DFT results

- Y₂ScHfAs₄ (yttrium scandium hafnium arsenide) in No. 10: r2SCAN meta-GGA single-crystal elastic constant C44 82.1 GPa, single-crystal elastic constant C55 81.4 GPa, single-crystal elastic constant C66 65.7 GPa, single-crystal elastic constant C15 -22.2 GPa, single-crystal elastic constant C25 22.6 GPa, single-crystal elastic constant C35 -0.3 GPa
- Ba₇Ir₆O₁₉ (barium iridium oxide) in No. 12: r2SCAN meta-GGA single-crystal elastic constant C44 43.0 GPa, single-crystal elastic constant C55 46.9 GPa, single-crystal elastic constant C66 37.5 GPa, single-crystal elastic constant C15 -23.2 GPa, single-crystal elastic constant C25 -0.5 GPa, single-crystal elastic constant C35 -11.3 GPa
- CsGa₂P₅O₁₆ in No. 7: r2SCAN meta-GGA single-crystal elastic constant C46 -3.0 GPa
- Ti-Cu compound Ti₅Cu in No. 65: r2SCAN meta-GGA single-crystal elastic constant C44 57.3 GPa, single-crystal elastic constant C55 78.6 GPa, single-crystal elastic constant C66 60.9 GPa
- FeTaO₄ (iron tantalum oxide) in No. 12: r²SCAN+U single-crystal elastic constant C46 -0.8 GPa
- CoTaS₄ (cobalt tantalum sulfide) in No. 31: r²SCAN+rVV10 single-crystal elastic constant C44 5.3 GPa, single-crystal elastic constant C55 13.8 GPa, single-crystal elastic constant C66 54.2 GPa
- Y8GeTe4Se3 in R-3m: r²SCAN+rVV10 single-crystal elastic constant C11 126 GPa, single-crystal elastic constant C12 37.2 GPa, single-crystal elastic constant C13 53.5 GPa, single-crystal elastic constant C33 114 GPa, single-crystal elastic constant C44 59.5 GPa, single-crystal elastic constant C14 -24.0 GPa
- Na₄SiO₄ in No. 2: r2SCAN meta-GGA single-crystal elastic constant C44 32.3 GPa, single-crystal elastic constant C55 38.9 GPa, single-crystal elastic constant C66 37.2 GPa, single-crystal elastic constant C14 -4.7 GPa, single-crystal elastic constant C15 10.9 GPa, single-crystal elastic constant C16 -2.0 GPa
- CoO2 in Pnnm: r²SCAN+U single-crystal elastic constant C44 156 GPa, single-crystal elastic constant C55 143 GPa, single-crystal elastic constant C66 213 GPa
- Sr₂FeAuO₆ (strontium iron gold oxide) in No. 12: r²SCAN+U single-crystal elastic constant C44 5.3 GPa, single-crystal elastic constant C55 70.8 GPa, single-crystal elastic constant C66 11.4 GPa, single-crystal elastic constant C15 5.4 GPa, single-crystal elastic constant C25 -3.9 GPa, single-crystal elastic constant C35 -13.4 GPa
- Zr-Au-Zn compound Zr₄AuZn₅ in No. 12: r2SCAN meta-GGA single-crystal elastic constant C44 59.3 GPa, single-crystal elastic constant C55 40.9 GPa, single-crystal elastic constant C66 79.5 GPa, single-crystal elastic constant C15 -8.6 GPa, single-crystal elastic constant C25 16.7 GPa, single-crystal elastic constant C35 -7.9 GPa
- Sr₂CeThAs₄ (strontium cerium thorium arsenide) in No. 10: r²SCAN+rVV10 single-crystal elastic constant C11 118 GPa, single-crystal elastic constant C12 33.3 GPa, single-crystal elastic constant C13 42.8 GPa, single-crystal elastic constant C22 119 GPa, single-crystal elastic constant C23 42.6 GPa, single-crystal elastic constant C33 97.6 GPa
- Ba-Pd-Cu compound Ba₃Pd₂Cu₂ in No. 12: r2SCAN meta-GGA single-crystal elastic constant C46 -1.0 GPa
- BaBe₂Si₂O₇ in No. 31: r2SCAN meta-GGA single-crystal elastic constant C11 175 GPa, single-crystal elastic constant C12 54.2 GPa, single-crystal elastic constant C13 33.7 GPa, single-crystal elastic constant C22 203 GPa, single-crystal elastic constant C23 42.5 GPa, single-crystal elastic constant C33 200 GPa
- Ca-Ir-Al compound CaIr₆Al₁₂ in No. 166: r2SCAN meta-GGA single-crystal elastic constant C11 193 GPa, single-crystal elastic constant C12 89.8 GPa, single-crystal elastic constant C13 91.6 GPa, single-crystal elastic constant C33 216 GPa, single-crystal elastic constant C44 62.1 GPa, single-crystal elastic constant C14 -19.1 GPa
- Cd(CH₄N₂S)₂(SCN)₂ in No. 2: r²SCAN+rVV10 single-crystal elastic constant C24 -3.9 GPa, single-crystal elastic constant C25 2.1 GPa, single-crystal elastic constant C26 -6.8 GPa, single-crystal elastic constant C34 -3.0 GPa, single-crystal elastic constant C35 3.2 GPa, single-crystal elastic constant C36 -10.1 GPa